- BaPtBi (P-6m2), Cs substituting for Ba, 1 in 8: PBEsol mean density of states in a window of roughly ±0.4 eV centred on E<sub>F</sub> 0.591 states/eV per atom